HSE06 hybrid DFT run on Ta2WB2 in P4/mbm, (100) facet, t_film = 15.2 Å finished: DOS near EF (about ±0.2 eV) = 0.286 states/eV per atom
DFT (PBEsol) run on Rb2HfCl6, (10-11) film, thickness ≈ 12 Å, indexed as {111} in the underlying cubic cell, K substituted for the outermost Rb (remark: doubtful: the cells may differ in a second way, such as a distortion that only some of them made, so their differences needn't come from the stated change) finished: first-neighbor distance from a substitutional site to the film's host atoms = 3.196 Å
DFT-LDA run on K2NaInAs2 in C2/c, substitutional Ge on the As site (Ge_{As}), 1 of 8 replaced finished: computed energy of the lowest unoccupied state relative to the highest occupied state = 0.066 eV
MS-PBEl run on Zr4GaC2 in Cmcm, Ta substituting for Zr (4-fold site), 1 in 24 finished: DOS near EF (about ±0.4 eV) = 0.482 states/eV per atom
WC run on Ta2Co in I4/mcm, Bi substituting for Ta, 1 in 16 (remark: doubtful: it includes the strain energy of another functional's geometry) finished: substitution energy = 1.95 eV
rev-vdW-DF2 run on TaPd3 in Pmmn, (100) facet, t_film = 4.5 Å finished: workfunction = 5.21 eV
DFT-LDA run on Ca2Cu4GaSi3 in P-4m2 finished: DOS near EF (about ±0.4 eV) = 0.402 states/eV per atom
DFT (PBEsol) run on TiPt in P4/mmm, (110) facet, t_film = 13.8 Å finished: computed VBM–CBM gap = 0.00 eV
DFT (PBEsol) run on In2Se, (001) film, ~9 Å thick, outermost In replaced by Tl finished: ⟨dNN⟩ = 2.903 Å, distance between the outermost atomic planes = 8.162 Å, first-neighbor distance from a substitutional site to the film's host atoms = 2.893 Å
HSE12 run on ordered Cd0.75Hg0.25S0.5Se0.5 in R3m, (11-20) facet, t_film = 4.2 Å finished: electron affinity χ = 3.56 eV
vdW-DF-C09 run on ZrTaNbMoS8 in Pmm2 (remark: doubtful: it includes the strain energy of another functional's geometry) finished: E_mix (ref. ZrTa2MoS8 and ZrNb2MoS8, both Pmm2) = 1.912 meV per atom
r2SCAN meta-GGA run on CoPt2Ni2 in I4mm, neutral Pt on the Co site (Pt_{Co}), 25 atoms per supercell, pure elements as reference finished: defect formation energy = -0.24 eV